Computed values

When ZnGa2SiSb4 in I-42m (pair: Ga Zn) is calculated with a learned potential, the energy cost of the most favorable two-atom site exchange from a machine learning interatomic potential, in cells relaxed by that potential and not by DFT is 0.22 eV and the machine-learned potential energy difference, lowest competing ordering minus the given structure, in cells relaxed by that potential and not by DFT (smallest cells, or any size if clearly below that structure) is 6 meV atom⁻¹.
We ran r2SCAN on a (102) slab of MgNiSi in Pnma (no spin) and found that its surface energy is 1.4 J/m2.
When Tl4Zr3Te8 in P4132 is calculated with r²SCAN+rVV10, the magnetic moment is 0.0 μB/atom.
When Fe4CoGa2 in R-3m is calculated with r2SCAN, the ρ_calc is 8.26 g/cc, the signed distance to the hull of all other phases (positive above) is 64 meV atom⁻¹, the E_coh per atom is 4.25 eV per atom and the density of states at the Fermi energy is 0.61 per eV per atom.
When ordered Ba0.5Sr1.5PdO3 in Pmm2 is calculated with r2SCAN, the E_f is -2.2 eV per atom.
We ran r2SCAN on a (103) slab of RuIr2ZnGa2Ge2 in Pnna and found that its surface energy is 1.5 J/m2.
When the (201) surface of GdFeNi4 in Cmmm is calculated with r2SCAN, the surface energy is 2.0 J/m2.
When a (211) slab of NaMnInF6 in P42nm is calculated with r²SCAN+U, the surface energy is 0.6 J/m2.